{"compound": "RbTlZn2Cl6", "space_group": "C2/c", "method": "r2SCAN+rVV10", "calculated band gap [eV]": 4.90}